Relaxed structures from a DFT study of the ligand transfer F* + Ga(CH3)3 → CH3* + GaF(CH3)2, which hands CH3 to a top Al atom (originally bonded to 2 O and 2 F) on fluorinated α-Al2O3(0001), with 10.2 F per nm²

They can include metastable forms and reference structures, such as a clean host or a free molecule. Learned potentials proposed many of the starting structures, and made any amorphous part.

A slab (Al56C3F28GaH9O70), relaxed in r2SCAN+rVV10 with the first 42 atoms held:
167
Lattice="12.5758 0 0 -6.2879 10.891 0 0 0 27.5" pbc="T T F"
F 8.126 1.446 6.001
F 3.639 3.002 6.001
F -0.848 4.56 6
F 7.23 6.113 6.001
F 2.74 7.672 6
F -1.755 9.225 6
F 6.331 10.783 6
Al 0.031 0.167 7.603
Al 8.114 1.724 7.604
Al 3.624 3.28 7.603
Al -0.867 4.836 7.604
Al 7.217 6.391 7.604
Al 2.726 7.947 7.604
Al -1.766 9.503 7.603
F 8.436 0.029 8.319
F 3.944 1.584 8.319
F -0.547 3.14 8.318
F 7.538 4.697 8.318
F 3.046 6.253 8.318
F -1.445 7.808 8.318
F 6.639 9.364 8.318
O 11.106 0.622 8.385
O 1.325 1.072 8.357
O 6.614 2.178 8.385
O 9.409 2.628 8.357
O 2.123 3.734 8.385
O 4.918 4.184 8.357
O -2.368 5.29 8.385
O 0.427 5.74 8.357
O 5.716 6.846 8.385
O -4.065 7.295 8.357
O 1.225 8.402 8.385
O 4.02 8.852 8.357
O -3.267 9.957 8.384
O -0.472 10.407 8.357
Al 5.508 1.033 9.221
Al 1.017 2.589 9.221
Al 9.102 4.145 9.221
Al 4.61 5.701 9.221
Al 0.118 7.257 9.221
Al -4.372 8.813 9.221
Al 3.712 10.369 9.221
Al 2.664 0.472 9.544
Al 10.744 2.024 9.546
Al 6.255 3.581 9.543
Al 1.765 5.137 9.539
Al -2.728 6.692 9.543
Al 5.359 8.25 9.541
Al 0.866 9.807 9.543
O 4.29 0.105 10.469
O 6.814 0.52 10.489
O 9.607 0.898 10.473
O -0.202 1.663 10.47
O 2.321 2.084 10.485
O 5.12 2.453 10.462
O 7.882 3.222 10.468
O 10.406 3.634 10.486
O 0.626 4.011 10.465
O 3.385 4.786 10.453
O 5.919 5.2 10.479
O 8.712 5.567 10.469
O -1.101 6.332 10.467
O 1.422 6.75 10.488
O 4.222 7.129 10.465
O 6.986 7.891 10.469
O -3.067 8.306 10.491
O -0.269 8.678 10.467
O 2.493 9.445 10.47
O 5.018 9.861 10.49
O -4.76 10.235 10.47
Al 0.017 0.01 11.297
Al 8.091 1.567 11.31
Al 3.612 3.13 11.291
Al -0.886 4.672 11.289
Al 7.201 6.231 11.295
Al 2.71 7.79 11.292
Al -1.777 9.345 11.293
Al 5.374 1.031 11.832
Al 0.891 2.58 11.821
Al 8.956 4.135 11.827
Al 4.481 5.707 11.808
Al -0.011 7.25 11.817
Al -4.502 8.812 11.821
Al 3.576 10.368 11.822
O 11.152 0.511 12.634
O 3.856 1.69 12.631
O 6.673 2.058 12.621
O 2.169 3.623 12.628
O 4.685 4.069 12.601
O -2.324 5.174 12.626
O 0.204 5.592 12.648
O 2.969 6.369 12.642
O 5.765 6.748 12.627
O -1.523 7.914 12.649
O 1.273 8.292 12.63
O -3.217 9.851 12.642
O 8.356 0.133 12.671
O 1.106 0.927 12.658
O 9.185 2.482 12.655
O -0.626 3.244 12.653
O 7.448 4.803 12.66
O 8.291 7.153 12.652
O 3.799 8.712 12.656
O 6.564 9.475 12.657
O -0.693 10.259 12.661
Al 2.76 0.579 13.598
Al 10.803 2.121 13.575
Al 6.28 3.667 13.609
Al 1.841 5.23 13.558
Al -2.659 6.785 13.568
Al 5.426 8.351 13.579
Al 0.934 9.9 13.585
Al 12.467 0.01 13.888
Al 7.925 1.555 13.915
Al 3.506 3.116 13.887
Al -1.015 4.659 13.88
Al 7.069 6.229 13.884
Al 2.583 7.777 13.883
Al -1.912 9.338 13.886
F 5.074 2.697 14.623
O 2.381 1.978 14.737
O 10.457 3.526 14.738
O 3.16 4.638 14.749
O 5.967 5.118 14.742
O 1.479 6.631 14.72
O -3.01 8.187 14.736
O 5.068 9.759 14.744
O 6.858 0.391 14.785
F 9.528 1.009 14.818
O -0.425 1.519 14.768
O 7.665 3.079 14.772
F 0.542 4.117 14.822
F 8.637 5.68 14.815
O -1.33 6.17 14.755
F 4.142 7.233 14.818
O 6.769 7.75 14.766
F -0.342 8.742 14.809
O 2.27 9.281 14.773
F -4.839 10.348 14.823
O -2.202 10.836 14.805
Al 0.877 2.429 15.5
Al 8.954 3.987 15.501
Al 4.456 5.526 15.507
Al -0.022 7.046 15.496
Al -4.509 8.657 15.499
Al 3.557 10.211 15.497
Al 5.428 0.485 15.849
F 5.219 1.923 16.82
F 0.883 2.634 17.123
F 8.939 4.215 17.122
F 4.429 5.744 17.128
F -0.007 7.147 17.128
F -4.456 8.929 17.113
H -1.412 9.312 17.127
F 3.473 10.46 17.115
H 0.329 9.612 17.248
C -0.656 10.069 17.371
H 7.982 0.961 18.398
H -0.771 10.064 18.469
H 3.028 0.673 18.695
Ga 5.483 1.234 18.669
H 7.553 2.647 18.735
C 7.343 1.609 19
C 3.683 1.245 19.354
H 3.315 2.271 19.394
H 7.598 1.463 20.049
H 3.631 0.818 20.355

A slab (Al56C3F28GaH9O70), relaxed in r2SCAN+rVV10 with the first 42 atoms held:
167
Lattice="12.5758 0 0 -6.2879 10.891 0 0 0 27.5" pbc="T T F"
F 8.126 1.446 6.001
F 3.639 3.002 6.001
F -0.848 4.56 6
F 7.23 6.113 6.001
F 2.74 7.672 6
F -1.755 9.225 6
F 6.331 10.783 6
Al 0.031 0.167 7.603
Al 8.114 1.724 7.604
Al 3.624 3.28 7.603
Al -0.867 4.836 7.604
Al 7.217 6.391 7.604
Al 2.726 7.947 7.604
Al -1.766 9.503 7.603
F 8.436 0.029 8.319
F 3.944 1.584 8.319
F -0.547 3.14 8.318
F 7.538 4.697 8.318
F 3.046 6.253 8.318
F -1.445 7.808 8.318
F 6.639 9.364 8.318
O 11.106 0.622 8.385
O 1.325 1.072 8.357
O 6.614 2.178 8.385
O 9.409 2.628 8.357
O 2.123 3.734 8.385
O 4.918 4.184 8.357
O -2.368 5.29 8.385
O 0.427 5.74 8.357
O 5.716 6.846 8.385
O -4.065 7.295 8.357
O 1.225 8.402 8.385
O 4.02 8.852 8.357
O -3.267 9.957 8.384
O -0.472 10.407 8.357
Al 5.508 1.033 9.221
Al 1.017 2.589 9.221
Al 9.102 4.145 9.221
Al 4.61 5.701 9.221
Al 0.118 7.257 9.221
Al -4.372 8.813 9.221
Al 3.712 10.369 9.221
Al 2.665 0.472 9.545
Al 10.746 2.025 9.544
Al 6.253 3.581 9.544
Al 1.765 5.136 9.54
Al -2.728 6.692 9.543
Al 5.359 8.25 9.541
Al 0.865 9.807 9.541
O 4.288 0.107 10.467
O 6.816 0.52 10.486
O 9.609 0.899 10.471
O -0.201 1.662 10.471
O 2.322 2.084 10.49
O 5.117 2.454 10.464
O 7.884 3.224 10.466
O 10.407 3.633 10.485
O 0.629 4.01 10.466
O 3.385 4.787 10.456
O 5.918 5.201 10.478
O 8.712 5.568 10.469
O -1.101 6.33 10.467
O 1.421 6.75 10.489
O 4.22 7.13 10.468
O 6.985 7.892 10.469
O -3.067 8.306 10.491
O -0.27 8.676 10.466
O 2.493 9.445 10.47
O 5.017 9.862 10.491
O -4.759 10.234 10.471
Al 0.02 0.01 11.297
Al 8.091 1.568 11.301
Al 3.612 3.132 11.303
Al -0.883 4.669 11.286
Al 7.199 6.231 11.295
Al 2.707 7.791 11.291
Al -1.778 9.347 11.292
Al 5.372 1.034 11.833
Al 0.901 2.576 11.824
Al 8.953 4.136 11.826
Al 4.477 5.707 11.81
Al -0.013 7.248 11.815
Al -4.502 8.812 11.823
Al 3.578 10.369 11.816
O 11.151 0.509 12.641
O 3.863 1.686 12.649
O 6.676 2.07 12.603
O -0.62 3.244 12.647
O 2.175 3.619 12.635
O 4.685 4.073 12.605
O -2.324 5.171 12.624
O 2.962 6.37 12.646
O 5.762 6.749 12.625
O 8.289 7.151 12.65
O -1.526 7.907 12.647
O 1.27 8.294 12.629
O -3.218 9.847 12.647
O -0.699 10.256 12.644
O 8.363 0.135 12.665
O 1.11 0.922 12.663
O 9.189 2.48 12.653
O 7.447 4.806 12.66
O 0.205 5.592 12.65
O 3.795 8.718 12.663
O 6.559 9.474 12.661
Al 2.777 0.568 13.627
Al 10.813 2.126 13.565
Al 6.277 3.673 13.613
Al 1.841 5.223 13.568
Al -2.664 6.779 13.564
Al 5.423 8.346 13.581
Al 0.919 9.915 13.566
Al 12.479 0.013 13.886
Al 7.917 1.567 13.897
Al 3.515 3.109 13.911
Al -1.01 4.658 13.875
Al 7.068 6.232 13.884
Al 2.573 7.774 13.879
Al -1.914 9.325 13.887
F 5.091 2.717 14.638
O 6.846 0.411 14.734
O 2.379 1.972 14.744
O 10.462 3.523 14.73
O 5.968 5.127 14.749
O 1.471 6.633 14.736
O -3.014 8.171 14.735
F 9.52 1.009 14.845
O -0.426 1.518 14.77
O 7.671 3.086 14.763
F 0.55 4.118 14.811
O 3.162 4.641 14.758
F 8.636 5.678 14.819
O -1.336 6.161 14.756
F 4.14 7.243 14.803
O 6.766 7.754 14.761
F -0.341 8.744 14.783
O 2.255 9.278 14.778
O 5.07 9.766 14.76
F -4.838 10.343 14.829
O -2.188 10.793 14.83
Al 3.545 10.221 15.443
Al 0.879 2.427 15.508
Al 8.96 3.986 15.497
Al 4.458 5.528 15.515
Al -0.044 7.063 15.482
Al -4.507 8.648 15.504
Al 5.444 0.485 15.887
H 0.746 9.629 16.8
F 4.922 1.737 16.856
F 0.81 2.673 17.122
F 8.972 4.171 17.123
F 4.394 5.864 17.115
F -0.09 7.313 17.101
F -4.512 8.89 17.121
F 3.363 10.422 17.105
C 0.133 10.329 17.361
H 6.863 0.402 17.629
H 2.504 7.634 17.748
H -0.517 9.895 18.117
Ga 1.96 9.914 18.711
C 2.354 8.028 18.752
H 8.662 1.482 19.125
H 1.533 7.472 19.202
H 3.265 7.855 19.327
C 8.484 0.622 19.771
H 9.33 0.514 20.45
H 7.587 0.819 20.359

A slab (Al56C3F28GaH9O70), relaxed in r2SCAN+rVV10 with the first 42 atoms held:
167
Lattice="12.5758 0 0 -6.2879 10.891 0 0 0 27.5" pbc="T T F"
F 8.126 1.446 6.001
F 3.639 3.002 6.001
F -0.848 4.56 6
F 7.23 6.113 6.001
F 2.74 7.672 6
F -1.755 9.225 6
F 6.331 10.783 6
Al 0.031 0.167 7.603
Al 8.114 1.724 7.604
Al 3.624 3.28 7.603
Al -0.867 4.836 7.604
Al 7.217 6.391 7.604
Al 2.726 7.947 7.604
Al -1.766 9.503 7.603
F 8.436 0.029 8.319
F 3.944 1.584 8.319
F -0.547 3.14 8.318
F 7.538 4.697 8.318
F 3.046 6.253 8.318
F -1.445 7.808 8.318
F 6.639 9.364 8.318
O 11.106 0.622 8.385
O 1.325 1.072 8.357
O 6.614 2.178 8.385
O 9.409 2.628 8.357
O 2.123 3.734 8.385
O 4.918 4.184 8.357
O -2.368 5.29 8.385
O 0.427 5.74 8.357
O 5.716 6.846 8.385
O -4.065 7.295 8.357
O 1.225 8.402 8.385
O 4.02 8.852 8.357
O -3.267 9.957 8.384
O -0.472 10.407 8.357
Al 5.508 1.033 9.221
Al 1.017 2.589 9.221
Al 9.102 4.145 9.221
Al 4.61 5.701 9.221
Al 0.118 7.257 9.221
Al -4.372 8.813 9.221
Al 3.712 10.369 9.221
Al 2.665 0.472 9.544
Al 10.744 2.024 9.545
Al 6.255 3.581 9.543
Al 1.765 5.137 9.539
Al -2.728 6.692 9.543
Al 5.359 8.25 9.541
Al 0.866 9.807 9.542
O 4.29 0.105 10.469
O 6.814 0.52 10.489
O 9.607 0.898 10.473
O -0.202 1.663 10.471
O 2.321 2.084 10.485
O 5.119 2.453 10.462
O 7.882 3.222 10.468
O 10.406 3.634 10.486
O 0.626 4.01 10.466
O 3.385 4.786 10.453
O 5.919 5.201 10.479
O 8.713 5.567 10.469
O -1.101 6.332 10.467
O 1.421 6.75 10.488
O 4.221 7.129 10.466
O 6.986 7.891 10.469
O -3.067 8.306 10.491
O -0.27 8.678 10.467
O 2.493 9.445 10.47
O 5.018 9.862 10.49
O -4.76 10.235 10.471
Al 0.017 0.01 11.297
Al 8.091 1.568 11.309
Al 3.612 3.131 11.292
Al -0.886 4.672 11.29
Al 7.201 6.231 11.295
Al 2.709 7.791 11.291
Al -1.777 9.345 11.293
Al 5.374 1.031 11.831
Al 0.891 2.58 11.822
Al 8.956 4.135 11.827
Al 4.481 5.707 11.808
Al -0.011 7.25 11.817
Al -4.502 8.812 11.821
Al 3.576 10.369 11.822
O 11.152 0.511 12.635
O 3.857 1.69 12.632
O 6.674 2.059 12.618
O 2.17 3.623 12.628
O 4.685 4.069 12.601
O -2.324 5.174 12.626
O 0.204 5.591 12.648
O 2.969 6.369 12.641
O 5.765 6.749 12.627
O -1.524 7.913 12.649
O 1.272 8.293 12.629
O -3.217 9.85 12.642
O 8.355 0.134 12.67
O 1.107 0.926 12.659
O 9.185 2.482 12.655
O -0.626 3.244 12.653
O 7.448 4.804 12.659
O 8.291 7.153 12.652
O 3.799 8.713 12.657
O 6.563 9.475 12.658
O -0.694 10.258 12.661
Al 2.761 0.578 13.599
Al 10.803 2.121 13.576
Al 6.281 3.668 13.607
Al 1.842 5.229 13.558
Al -2.659 6.784 13.568
Al 5.426 8.352 13.58
Al 0.932 9.902 13.584
Al 12.467 0.01 13.888
Al 7.926 1.556 13.914
Al 3.508 3.115 13.888
Al -1.015 4.659 13.88
Al 7.069 6.23 13.885
Al 2.582 7.778 13.882
Al -1.912 9.335 13.885
F 5.079 2.695 14.622
O 2.383 1.977 14.737
O 10.456 3.527 14.738
O 3.161 4.637 14.749
O 5.967 5.118 14.741
O 1.479 6.631 14.719
O -3.01 8.185 14.736
O 5.067 9.759 14.746
O 6.855 0.396 14.784
F 9.528 1.009 14.816
O -0.424 1.52 14.77
O 7.665 3.08 14.77
F 0.543 4.118 14.821
F 8.637 5.68 14.815
O -1.33 6.169 14.755
F 4.142 7.233 14.817
O 6.769 7.751 14.767
F -0.343 8.741 14.806
O 2.268 9.282 14.773
F -4.84 10.348 14.823
O -2.203 10.831 14.807
Al 0.879 2.429 15.499
Al 8.953 3.986 15.503
Al 4.456 5.527 15.507
Al -0.021 7.045 15.495
Al -4.509 8.657 15.498
Al 3.556 10.212 15.499
Al 5.423 0.493 15.845
F 5.123 1.909 16.82
F 0.886 2.642 17.122
F 8.936 4.211 17.124
F 4.428 5.751 17.127
F -0.006 7.15 17.127
F -4.453 8.933 17.113
H 0.369 9.654 17.126
F 3.469 10.464 17.115
H -1.368 9.298 17.179
C -0.615 10.072 17.363
H 2.872 0.081 18.451
H -0.56 10.044 18.464
Ga 5.156 1.135 18.66
H 7.672 1.329 18.677
H 2.743 1.807 18.821
C 3.287 0.89 19.055
H 6.92 2.824 19.249
C 6.873 1.735 19.299
H 3.13 0.653 20.106
H 7.049 1.428 20.33

A slab (Al56CF27H3O70), relaxed in r2SCAN+rVV10 with the first 42 atoms held:
157
Lattice="12.5758 0 0 -6.2879 10.891 0 0 0 27.5" pbc="T T F"
F 8.126 1.446 6.001
F 3.639 3.002 6.001
F -0.848 4.56 6
F 7.23 6.113 6.001
F 2.74 7.672 6
F -1.755 9.225 6
F 6.331 10.783 6
Al 0.031 0.167 7.603
Al 8.114 1.724 7.604
Al 3.624 3.28 7.603
Al -0.867 4.836 7.604
Al 7.217 6.391 7.604
Al 2.726 7.947 7.604
Al -1.766 9.503 7.603
F 8.436 0.029 8.319
F 3.944 1.584 8.319
F -0.547 3.14 8.318
F 7.538 4.697 8.318
F 3.046 6.253 8.318
F -1.445 7.808 8.318
F 6.639 9.364 8.318
O 11.106 0.622 8.385
O 1.325 1.072 8.357
O 6.614 2.178 8.385
O 9.409 2.628 8.357
O 2.123 3.734 8.385
O 4.918 4.184 8.357
O -2.368 5.29 8.385
O 0.427 5.74 8.357
O 5.716 6.846 8.385
O -4.065 7.295 8.357
O 1.225 8.402 8.385
O 4.02 8.852 8.357
O -3.267 9.957 8.384
O -0.472 10.407 8.357
Al 5.508 1.033 9.221
Al 1.017 2.589 9.221
Al 9.102 4.145 9.221
Al 4.61 5.701 9.221
Al 0.118 7.257 9.221
Al -4.372 8.813 9.221
Al 3.712 10.369 9.221
Al 2.663 0.47 9.542
Al 10.747 2.025 9.543
Al 6.256 3.581 9.543
Al 1.764 5.137 9.542
Al -2.727 6.693 9.543
Al 5.357 8.249 9.542
Al 0.866 9.806 9.542
O 4.288 0.11 10.466
O 6.814 0.526 10.487
O 9.61 0.9 10.467
O -0.203 1.666 10.468
O 2.321 2.082 10.487
O 5.119 2.456 10.466
O 7.883 3.222 10.468
O 10.406 3.637 10.488
O 0.627 4.012 10.467
O 3.39 4.778 10.467
O 5.915 5.194 10.487
O 8.712 5.567 10.468
O -1.101 6.333 10.468
O 1.423 6.749 10.488
O 4.22 7.124 10.467
O 6.984 7.889 10.468
O -3.068 8.305 10.487
O -0.271 8.678 10.466
O 2.493 9.445 10.468
O 5.017 9.861 10.488
O -4.763 10.235 10.466
Al 0.015 0.011 11.295
Al 8.098 1.566 11.297
Al 3.608 3.122 11.295
Al -0.884 4.677 11.295
Al 7.201 6.232 11.296
Al 2.709 7.79 11.294
Al -1.781 9.346 11.294
Al 5.376 1.031 11.823
Al 0.885 2.586 11.821
Al 8.966 4.141 11.823
Al 4.477 5.698 11.819
Al -0.014 7.254 11.82
Al -4.505 8.809 11.82
Al 3.579 10.366 11.82
O 11.153 0.515 12.629
O 3.863 1.698 12.644
O 6.664 2.071 12.624
O 2.169 3.627 12.63
O 4.693 4.046 12.646
O -2.323 5.183 12.63
O 5.763 6.739 12.629
O 1.271 8.295 12.628
O 3.797 8.709 12.65
O -3.22 9.85 12.626
O -0.695 10.263 12.643
O 8.357 0.139 12.651
O 1.103 0.93 12.651
O 9.186 2.485 12.652
O -0.627 3.251 12.653
O 7.455 4.805 12.655
O 0.203 5.597 12.651
O 2.966 6.364 12.651
O 8.288 7.152 12.65
O -1.525 7.919 12.651
O 6.56 9.475 12.651
Al 2.737 0.572 13.581
Al 10.809 2.126 13.579
Al 6.312 3.675 13.587
Al 1.831 5.237 13.578
Al -2.66 6.797 13.577
Al 5.424 8.35 13.577
Al 0.928 9.909 13.58
Al 12.46 0.007 13.888
Al 7.958 1.558 13.893
Al 3.482 3.117 13.891
Al -1.016 4.674 13.89
Al 7.068 6.228 13.889
Al 2.576 7.786 13.887
Al -1.914 9.348 13.889
O 6.852 0.418 14.73
O 2.369 1.979 14.732
O 10.452 3.535 14.735
O 5.96 5.092 14.736
O 1.468 6.645 14.733
O -3.022 8.203 14.733
O 5.063 9.756 14.733
F 9.532 1.011 14.809
O -0.426 1.522 14.763
F 5.048 2.584 14.782
O 7.66 3.076 14.763
F 0.547 4.123 14.814
O 3.167 4.634 14.762
F 8.632 5.68 14.814
O -1.323 6.19 14.763
F 4.14 7.236 14.808
O 6.762 7.745 14.761
F -0.349 8.793 14.802
O 2.27 9.299 14.761
F -4.843 10.349 14.808
O -2.217 10.862 14.756
Al 0.869 2.426 15.512
Al 8.95 3.985 15.511
Al 4.459 5.543 15.513
Al -0.032 7.102 15.511
Al -4.523 8.656 15.511
Al 3.562 10.206 15.512
Al 5.363 0.855 15.591
F 0.877 2.66 17.124
F 8.923 4.213 17.125
F 4.447 5.794 17.123
F -0.05 7.385 17.115
F -4.54 8.918 17.119
F 3.541 10.451 17.123
C 5.342 1.16 17.478
H 4.383 1.563 17.816
H 6.121 1.863 17.785
H 5.512 0.235 18.036

A slab (Al56C3F28GaH9O70), relaxed in r2SCAN+rVV10 with the first 42 atoms held:
167
Lattice="12.5758 0 0 -6.2879 10.891 0 0 0 27.5" pbc="T T F"
F 8.126 1.446 6.001
F 3.639 3.002 6.001
F -0.848 4.56 6
F 7.23 6.113 6.001
F 2.74 7.672 6
F -1.755 9.225 6
F 6.331 10.783 6
Al 0.031 0.167 7.603
Al 8.114 1.724 7.604
Al 3.624 3.28 7.603
Al -0.867 4.836 7.604
Al 7.217 6.391 7.604
Al 2.726 7.947 7.604
Al -1.766 9.503 7.603
F 8.436 0.029 8.319
F 3.944 1.584 8.319
F -0.547 3.14 8.318
F 7.538 4.697 8.318
F 3.046 6.253 8.318
F -1.445 7.808 8.318
F 6.639 9.364 8.318
O 11.106 0.622 8.385
O 1.325 1.072 8.357
O 6.614 2.178 8.385
O 9.409 2.628 8.357
O 2.123 3.734 8.385
O 4.918 4.184 8.357
O -2.368 5.29 8.385
O 0.427 5.74 8.357
O 5.716 6.846 8.385
O -4.065 7.295 8.357
O 1.225 8.402 8.385
O 4.02 8.852 8.357
O -3.267 9.957 8.384
O -0.472 10.407 8.357
Al 5.508 1.033 9.221
Al 1.017 2.589 9.221
Al 9.102 4.145 9.221
Al 4.61 5.701 9.221
Al 0.118 7.257 9.221
Al -4.372 8.813 9.221
Al 3.712 10.369 9.221
Al 2.664 0.472 9.545
Al 10.744 2.024 9.546
Al 6.255 3.581 9.543
Al 1.764 5.137 9.539
Al -2.728 6.692 9.543
Al 5.359 8.25 9.542
Al 0.866 9.807 9.543
O 4.29 0.105 10.469
O 6.814 0.52 10.489
O 9.607 0.898 10.473
O -0.202 1.663 10.47
O 2.321 2.084 10.485
O 5.119 2.453 10.462
O 7.882 3.222 10.469
O 10.406 3.634 10.486
O 0.626 4.011 10.465
O 3.385 4.786 10.453
O 5.919 5.201 10.479
O 8.712 5.567 10.469
O -1.101 6.332 10.468
O 1.421 6.75 10.488
O 4.221 7.129 10.466
O 6.986 7.891 10.469
O -3.067 8.306 10.491
O -0.27 8.678 10.467
O 2.493 9.445 10.47
O 5.018 9.861 10.49
O -4.76 10.235 10.47
Al 0.017 0.01 11.297
Al 8.091 1.567 11.309
Al 3.612 3.13 11.291
Al -0.886 4.672 11.289
Al 7.201 6.23 11.295
Al 2.709 7.79 11.292
Al -1.777 9.345 11.293
Al 5.374 1.031 11.832
Al 0.891 2.58 11.822
Al 8.955 4.135 11.827
Al 4.481 5.707 11.808
Al -0.011 7.25 11.817
Al -4.502 8.812 11.821
Al 3.576 10.368 11.822
O 11.153 0.511 12.634
O 3.856 1.69 12.631
O 6.673 2.059 12.62
O 2.169 3.623 12.627
O 4.685 4.069 12.601
O -2.324 5.174 12.626
O 0.203 5.591 12.648
O 2.969 6.369 12.641
O 5.765 6.749 12.627
O -1.523 7.913 12.649
O 1.272 8.292 12.629
O -3.217 9.85 12.642
O 8.355 0.133 12.67
O 1.107 0.927 12.658
O 9.185 2.481 12.655
O -0.626 3.244 12.652
O 7.448 4.803 12.66
O 8.291 7.153 12.653
O 3.799 8.713 12.656
O 6.563 9.475 12.657
O -0.694 10.259 12.661
Al 2.759 0.579 13.598
Al 10.803 2.121 13.575
Al 6.28 3.667 13.609
Al 1.842 5.23 13.559
Al -2.659 6.785 13.568
Al 5.426 8.351 13.579
Al 0.933 9.9 13.584
Al 12.467 0.01 13.888
Al 7.925 1.554 13.915
Al 3.506 3.116 13.887
Al -1.015 4.659 13.879
Al 7.069 6.229 13.884
Al 2.583 7.778 13.882
Al -1.912 9.338 13.885
F 5.075 2.696 14.622
O 2.381 1.978 14.736
O 10.457 3.526 14.738
O 3.161 4.638 14.749
O 5.967 5.118 14.742
O 1.479 6.631 14.72
O -3.01 8.187 14.736
O 5.068 9.759 14.744
O 6.857 0.392 14.784
F 9.527 1.009 14.818
O -0.425 1.519 14.768
O 7.665 3.079 14.771
F 0.543 4.117 14.821
F 8.637 5.679 14.816
O -1.33 6.17 14.755
F 4.142 7.233 14.817
O 6.77 7.751 14.767
F -0.342 8.742 14.807
O 2.27 9.281 14.772
F -4.839 10.348 14.821
O -2.202 10.835 14.806
Al 0.877 2.429 15.501
Al 8.954 3.985 15.501
Al 4.456 5.526 15.507
Al -0.022 7.046 15.495
Al -4.509 8.658 15.498
Al 3.557 10.211 15.498
Al 5.426 0.49 15.846
F 5.204 1.922 16.82
F 0.883 2.635 17.124
F 8.935 4.21 17.123
F 4.429 5.749 17.127
F -0.007 7.151 17.127
F -4.454 8.934 17.112
H -1.404 9.319 17.119
F 3.472 10.459 17.115
H 0.34 9.618 17.219
C -0.645 10.07 17.368
H 7.987 0.976 18.392
H -0.739 10.037 18.466
H 3.033 0.621 18.705
Ga 5.482 1.209 18.661
H 7.531 2.654 18.729
C 7.337 1.613 18.993
C 3.686 1.2 19.359
H 3.308 2.222 19.403
H 7.593 1.471 20.043
H 3.647 0.772 20.36

A slab (Al56C3F28GaH9O70), relaxed in r2SCAN+rVV10 with the first 42 atoms held:
167
Lattice="12.5758 0 0 -6.2879 10.891 0 0 0 27.5" pbc="T T F"
F 8.126 1.446 6.001
F 3.639 3.002 6.001
F -0.848 4.56 6
F 7.23 6.113 6.001
F 2.74 7.672 6
F -1.755 9.225 6
F 6.331 10.783 6
Al 0.031 0.167 7.603
Al 8.114 1.724 7.604
Al 3.624 3.28 7.603
Al -0.867 4.836 7.604
Al 7.217 6.391 7.604
Al 2.726 7.947 7.604
Al -1.766 9.503 7.603
F 8.436 0.029 8.319
F 3.944 1.584 8.319
F -0.547 3.14 8.318
F 7.538 4.697 8.318
F 3.046 6.253 8.318
F -1.445 7.808 8.318
F 6.639 9.364 8.318
O 11.106 0.622 8.385
O 1.325 1.072 8.357
O 6.614 2.178 8.385
O 9.409 2.628 8.357
O 2.123 3.734 8.385
O 4.918 4.184 8.357
O -2.368 5.29 8.385
O 0.427 5.74 8.357
O 5.716 6.846 8.385
O -4.065 7.295 8.357
O 1.225 8.402 8.385
O 4.02 8.852 8.357
O -3.267 9.957 8.384
O -0.472 10.407 8.357
Al 5.508 1.033 9.221
Al 1.017 2.589 9.221
Al 9.102 4.145 9.221
Al 4.61 5.701 9.221
Al 0.118 7.257 9.221
Al -4.372 8.813 9.221
Al 3.712 10.369 9.221
Al 2.665 0.472 9.545
Al 10.746 2.025 9.544
Al 6.253 3.581 9.545
Al 1.766 5.136 9.539
Al -2.728 6.692 9.543
Al 5.36 8.25 9.541
Al 0.865 9.807 9.541
O 4.288 0.107 10.468
O 6.816 0.52 10.486
O 9.609 0.899 10.471
O -0.201 1.662 10.472
O 2.322 2.084 10.49
O 5.116 2.453 10.464
O 7.884 3.224 10.466
O 10.407 3.633 10.485
O 0.629 4.01 10.466
O 3.385 4.786 10.456
O 5.918 5.201 10.479
O 8.712 5.568 10.469
O -1.101 6.329 10.467
O 1.421 6.75 10.488
O 4.22 7.13 10.468
O 6.985 7.892 10.47
O -3.067 8.306 10.491
O -0.27 8.676 10.466
O 2.493 9.445 10.469
O 5.018 9.862 10.492
O -4.759 10.234 10.472
Al 0.019 0.01 11.297
Al 8.091 1.568 11.301
Al 3.612 3.132 11.303
Al -0.883 4.669 11.286
Al 7.2 6.231 11.295
Al 2.706 7.791 11.29
Al -1.778 9.347 11.292
Al 5.372 1.034 11.833
Al 0.901 2.575 11.824
Al 8.953 4.135 11.826
Al 4.478 5.707 11.81
Al -0.013 7.248 11.814
Al -4.503 8.813 11.823
Al 3.577 10.369 11.816
O 11.151 0.509 12.64
O 3.863 1.686 12.65
O 6.676 2.07 12.602
O -0.619 3.244 12.648
O 2.175 3.619 12.636
O 4.685 4.073 12.606
O -2.324 5.17 12.625
O 2.963 6.369 12.645
O 5.762 6.748 12.625
O -1.525 7.906 12.647
O 1.27 8.294 12.629
O -3.219 9.847 12.648
O -0.7 10.255 12.644
O 8.363 0.133 12.665
O 1.11 0.922 12.663
O 9.189 2.48 12.653
O 7.446 4.805 12.66
O 0.205 5.592 12.651
O 8.289 7.151 12.65
O 3.795 8.719 12.663
O 6.559 9.474 12.661
Al 2.778 0.568 13.628
Al 10.812 2.125 13.565
Al 6.276 3.672 13.613
Al 1.842 5.223 13.567
Al -2.663 6.779 13.564
Al 5.423 8.346 13.581
Al 0.917 9.914 13.568
Al 12.479 0.012 13.885
Al 7.915 1.566 13.897
Al 3.515 3.109 13.912
Al -1.01 4.657 13.874
Al 7.068 6.231 13.884
Al 2.574 7.774 13.877
Al -1.914 9.325 13.887
F 5.092 2.716 14.639
O 6.845 0.411 14.735
O 2.378 1.973 14.744
O 10.463 3.522 14.73
O 5.968 5.127 14.748
O 1.472 6.633 14.734
O -3.014 8.17 14.736
F 9.52 1.01 14.842
O -0.426 1.517 14.768
O 7.672 3.085 14.762
F 0.55 4.117 14.812
O 3.163 4.641 14.759
F 8.635 5.676 14.821
O -1.335 6.16 14.757
F 4.141 7.245 14.799
O 6.767 7.754 14.761
F -0.341 8.743 14.782
O 2.254 9.278 14.778
O 5.07 9.765 14.759
F -4.838 10.342 14.829
O -2.188 10.793 14.83
Al 3.545 10.222 15.441
Al 0.877 2.427 15.507
Al 8.961 3.985 15.496
Al 4.459 5.531 15.515
Al -0.042 7.061 15.481
Al -4.507 8.649 15.503
Al 5.441 0.487 15.888
H 0.719 9.604 16.821
F 4.905 1.733 16.858
F 0.802 2.67 17.121
F 8.973 4.161 17.123
F 4.403 5.88 17.112
F -0.077 7.313 17.1
F -4.515 8.896 17.12
F 3.364 10.429 17.103
C 0.13 10.339 17.361
H 6.892 0.406 17.596
H 2.475 7.642 17.763
H -0.521 9.951 18.141
Ga 1.969 9.936 18.712
C 2.361 8.051 18.767
H 8.617 1.518 19.102
H 1.554 7.504 19.254
H 3.29 7.886 19.313
C 8.49 0.654 19.756
H 9.365 0.572 20.401
H 7.611 0.825 20.38
